CdMgS₂ in R-3m, neutral interstitial O atom, 28-atom host supercell, chemical potentials taken from the elemental phases
functional: LAK
remark: doubtful: it includes the strain energy of another functional's geometry
ΔEf: -0.76 eV

HgS₄Zn₃ in P-4m2, neutral antisite Hg on the Zn sublattice (site 1 of 2), +1.2% biaxial strain in the (001) plane of the ordered structure, 32-atom supercell, referenced to the pure elements
functional: DFT-PBEsol
ΔEf: 1.34 eV

CaHfMg₄ in P-6m2, neutral Hf vacancy, 36-atom host supercell, chemical potentials taken from the elemental phases
functional: DFT-PBE
ΔEf: 0.52 eV

As₄Ga₃In₂P in Cm, neutral As vacancy (site 4 of 4), 30-atom host supercell, chemical potentials taken from the elemental phases
functional: DFT-PBEsol
ΔEf: 2.87 eV

MoS2, neutral S vacancy in a sheet, under -2.4% of biaxial strain in its plane, 36-atom cell, S-rich
functional: RPBE
remark: doubtful: it includes the strain energy of another functional's geometry
ΔEf: 2.14 eV

K4AgAuSb2 in C2/m, neutral Sb-on-Au antisite, 32-atom cell, from the pure elements
functional: DFT-PBE
remark: doubtful
ΔEf: 1.06 eV

cubic Laves phase Ir₂Y, neutral Y vacancy, 24-site supercell, μ_Ir at the Ir-rich limit
functional: DFT-r2SCAN
ΔEf: 0.82 eV

Nb4C3N in Fmm2, neutral C vacancy (site 1 of 2), 24-atom cell, from the pure elements
functional: DFT-PBE
ΔEf: 0.92 eV